Q: What does PET-MAD-S 1.6 (machine-learned potential) give for a neutral Au-on-V antisite (site 2 of 3) in V5Au [Cmmm] (24-atom cell, Au-rich)?
A: The ΔE_f is -0.06 eV.

Q: What does LDA give for the (110) ScTaRuFe surface [#216] (6.6 Å thick film) (remark: doubtful)?
A: The work function Φ is 4.51 eV.

Task: estimate the r2SCAN result for a neutral W-on-V antisite in VW4CN4 [P3m1] (40-atom cell) (remark: doubtful: the cells may differ in a second way, such as a distortion that only some of them made, so their differences needn't come from the stated change).
Answer: greatest distance moved by any host atom 0.090 Å

Q: What does r2SCAN give for Ba₄SrAu [#11]?
A: The ΔE_f is -0.23 eV per atom.

Task: estimate the optPBE-vdW result for a Cd-on-Tl substitution (Cd_{Tl}) in RbTlIn₂I₄ [#10] (1-in-4 replacement) (remark: doubtful: it includes the strain energy of another functional's geometry).
Answer: energy of substitution 1.34 eV

Q: What does sX-LDA give for NaNdSe₂ [#166]?
A: The largest atomic spin magnetic moment is 2.715 Bohr magnetons.

Q: What does WC give for the (110) MnCo₃Al₄ surface [#123] (4.0 Å thick film)?
A: The work function Φ is 4.55 eV.

Task: estimate the r2SCAN result for the (100) Rh₄Ni₃Ge surface [#139] (5.7 Å thick film) (remark: doubtful).
Answer: specific surface energy 2.08 J/m^2

Task: estimate the PBEsol result for a neutral Y-on-Mg antisite defect (Y_{Mg}) (site 1 of 2) in Mg₂Y₃ [#123] (supercell of 40 atoms, under yttrium-rich conditions).
Answer: ΔE_f 0.57 eV

Q: What does r2SCAN give for the (112̄0) La₂ZnVO₆ surface [#148] (11.1 Å thick film)?
A: The electron affinity is 3.90 eV.

Q: What does r2SCAN+SOC give for the (010) Ba₃Zn₄Ge₂ surface [#12] (4.4 Å thick film) (remark: doubtful: it includes the strain energy of another functional's geometry)?
A: The specific surface energy is 0.68 J/m^2.

Task: estimate the EAM (force field) result for ZrAuNi₄ [#216].
Answer: mean atomic volume 13.3 Å³ per atom

Task: estimate the HSE06 result for Mn₄CuS₈ [#216] (remark: not the ground state).
Answer: density of states within about 0.4 eV of the Fermi energy 0.238 states/eV per atom, DOS spin polarization near E_F 99.81 % and largest atomic spin magnetic moment 3.669 Bohr magnetons

Q: What does r2SCAN give for the (110) MgSc₃Fe₂ surface [#123] (4.4 Å thick film)?
A: The specific surface energy is 1.44 J/m^2.

Q: What does BLYP give for a Hf-on-vanadium substitution (Hf_{V}) in L12 VCo₃ (1-in-8 replacement)?
A: The density of states within about 0.4 eV of the Fermi energy is 1.043 states/eV per atom.

Task: estimate the rev-vdW-DF2 result for HfZrSe2Te2 [P3m1].
Answer: density of states within about 0.4 eV of the Fermi energy 0.247 states/eV per atom